DFT (r2SCAN) gives a (100)-oriented surface of tetragonal BaPtGa (space group P4/nmm, no. 129) (11.6 Å thick film) a ⟨dNN⟩ of 2.784 Å, a slab thickness d between the centres of the outermost atoms of 9.571 Å and a shortest interatomic contact of 2.480 Å.

DFT-PBEsol gives a thin (110)-oriented layer of ScAu (roughly 14 Å in thickness, outermost Sc sites occupied by Li) a ⟨dNN⟩ of 2.794 Å, a thickness between the outermost atoms of 11.58 Å and a dNN between a substituted site and the rest of the film of 2.905 Å.

DFT-PBEsol gives a (11-20)-oriented surface of trigonal Co5Pd3 (space group P3m1, no. 156) (5.2 Å thick film) a ⟨dNN⟩ of 2.385 Å, a slab thickness d between the centres of the outermost atoms of 4.200 Å and a shortest interatomic contact of 2.285 Å.

DFT-PBEsol gives a thin (010)-oriented layer of HfIn2 (roughly 14 Å in thickness, outermost In sites occupied by Al) a ⟨dNN⟩ of 2.988 Å, a thickness between the outermost atoms of 11.39 Å and a dNN between a substituted site and the rest of the film of 3.096 Å.

DFT-PBEsol predicts that a (11-20)-oriented surface of rhombohedral NaTbS2 (space group R-3m, no. 166) (4.0 Å thick film) has a ⟨dNN⟩ of 2.597 Å, a slab thickness d between the centres of the outermost atoms of 2.101 Å and a shortest interatomic contact of 2.549 Å.

DFT-PBEsol predicts that a (010)-oriented surface of orthorhombic FeCo3Ge (space group Cmcm, no. 63) (14.1 Å thick film) has a ⟨dNN⟩ of 2.371 Å, a slab thickness d between the centres of the outermost atoms of 12.49 Å and a shortest interatomic contact of 2.325 Å.

DFT (r2SCAN) gives the (11-20) surface of MoN2 (space group P-6m2) (8.7 Å film) a ⟨dNN⟩ of 1.588 Å, a slab thickness d between the centres of the outermost atoms of 7.211 Å and a shortest interatomic contact of 1.314 Å.

DFT (r2SCAN) gives a (010)-oriented surface of monoclinic Fe2Hf3Si4 (space group C2/m, no. 12) (5.8 Å thick film) a ⟨dNN⟩ of 2.445 Å, a slab thickness d between the centres of the outermost atoms of 4.234 Å and a shortest interatomic contact of 2.293 Å.

DFT (r2SCAN) predicts that a (100)-oriented surface of orthorhombic Ti2RuNiGe2 (space group Pmn21, no. 31) (11.4 Å thick film) has a ⟨dNN⟩ of 2.422 Å, a slab thickness d between the centres of the outermost atoms of 10.39 Å and a shortest interatomic contact of 2.262 Å.

DFT (r2SCAN) gives a (100)-oriented surface of tetragonal Sc3GeN (space group P4/mbm, no. 127) (12.2 Å thick film) a ⟨dNN⟩ of 2.291 Å, a slab thickness d between the centres of the outermost atoms of 11.52 Å and a shortest interatomic contact of 2.045 Å.

DFT-PBEsol predicts that a (11-20)-oriented surface of rhombohedral CoPd2Ni (space group R3m, no. 160) (5.3 Å thick film) has a ⟨dNN⟩ of 2.421 Å, a slab thickness d between the centres of the outermost atoms of 4.117 Å and a shortest interatomic contact of 2.333 Å.

DFT (r2SCAN) gives a (11-20)-oriented surface of trigonal AuIn2SnBi (space group P3m1, no. 156) (6.8 Å thick film) a ⟨dNN⟩ of 2.845 Å, a slab thickness d between the centres of the outermost atoms of 5.112 Å and a shortest interatomic contact of 2.746 Å.